transition-state theory on RPBE//r²SCAN+rVV10 predicts that the reaction CH3* + H* → CH4(g) (recombinative desorption) at the two atoms of the upper terrace's last dimer (Si-CH3 and Ge-H) on otherwise H-covered Si(001)-2×1 with rebonded SB steps (4.73 nm² cell) (remark: r2SCAN+rVV10 missed its lab check on barriers) has a decadic logarithm of the kinetic constant for passing over the barrier, k in s⁻¹, at 400 °C of -3.6, a decadic logarithm of the kinetic constant for passing over the barrier, k in s⁻¹, at 600 °C of 0.4, a decadic logarithm of the kinetic constant for passing over the barrier, k in s⁻¹, at 800 °C of 2.9 and a decadic logarithm of the kinetic constant for passing over the barrier, k in s⁻¹, at 1000 °C of 4.6.
transition-state theory on r²SCAN+rVV10 gives the reaction H* + H* → H2(g) (recombinative desorption) with one atom from each of two neighbouring top atoms that aren't dimerised (SiH-H and SiH-H) on H-covered Si(001)-2×1, strained by +3.0% in its plane (2.51 nm² slab cell) (remark: this method missed its lab check on barriers; a lower path may exist) a decadic logarithm of the kinetic constant for passing over the barrier, k in s⁻¹, at 400 °C of -4.5, a decadic logarithm of the kinetic constant for passing over the barrier, k in s⁻¹, at 600 °C of 0.1, a decadic logarithm of the kinetic constant for passing over the barrier, k in s⁻¹, at 800 °C of 3.0 and a decadic logarithm of the kinetic constant for passing over the barrier, k in s⁻¹, at 1000 °C of 5.0.